First-principles data

OH-terminated α-cristobalite SiO2(101) bearing 4.9 single Si–OH groups per square nanometer, C atom (in C7H13HfN2; bonded to H, 2 C and Hf; one of 5 alike) of the adsorbed product of the step O-Hf(C5H5)(NMe2)2* + NH3 → O-Hf(C5H5)(NH2)(NMe2)* + HNMe2 (earlier: HfCp(NMe2)3 binds at O-H and loses NMe2 as HNMe2), θ = 0.61 nm⁻² / HSE06 ΔSCF on r2SCAN+rVV10 geometries (remark: not checked against measurements; the product may have lower forms) / C 1s binding energy shift relative to C bonded to H, 2 C and Hf in gas-phase HfCp(NMe2)3: 0.64 eV
bare Ru(0001) surface, C atom (in C9H9O3Ru; bonded to 3 C and Ru) of the adsorbed product of the step Ru(dmbd)(CO)3 → C9H9O3Ru* + H* (Ru(dmbd)(CO)3 dissociates at a C-H bond of one of the diene's methyls; dmbd = 2,3-dimethylbutadiene), θ = 0.99 nm⁻² / PBEsol ΔSCF on r2SCAN+rVV10 geometries (remark: not checked against measurements; the product may have lower forms) / core-level C 1s binding-energy shift (relative to C bonded to 3 C and Ru in gaseous Ru(dmbd)(CO)3, after adding the adsorbate-free surface's work function): -0.53 eV